* Mn3Pd5 [#123], nonmagnetic calculation: PBEsol density of states within about 0.4 eV of the Fermi level 1.639 states/eV per atom, energy relative to the ferromagnetic start 664.6 meV per Mn atom
* Hf3ZrC2S2 [#156]: r2SCAN-L density of states within about 0.4 eV of the Fermi level 0.215 states/eV per atom
* TiCoSi [Pnma], +2% uniaxial strain along [100]: r2SCAN density of states within about 0.4 eV of the Fermi level 0.699 states/eV per atom, energy relative to the unstrained cell 3.584 meV/atom, uniaxial stress, positive in tension 4.906 GPa
* CoAuAgIn [#119], at a pressure of 6 GPa: PBEsol density of states within about 0.4 eV of the Fermi level 0.763 states/eV per atom, largest spin moment on one atom 1.118 μB
* V4CoSe8 [#12]: HSE06 density of states within about 0.4 eV of the Fermi level 0.178 states/eV per atom, spin polarisation near the Fermi level 87.65 %, largest spin moment on one atom 1.741 μB
* SrCaIr3Rh [R-3m], R-3m order with 75% unlike pairs: mBEEF density of states within about 0.4 eV of the Fermi level 0.977 states/eV per atom
* AgGa6Sn [#65], Cmmm site ordering: PBEsol density of states within about 0.4 eV of the Fermi level 0.371 states/eV per atom
* 4H(b)-TaSe2, +2.4% biaxial strain in (10-10), no Poisson relaxation: r2SCAN+D3(BJ) density of states within about 0.4 eV of the Fermi level 0.547 states/eV per atom, energy relative to the unstrained cell 8.257 meV/atom, mean in-plane stress, positive in tension 2.411 GPa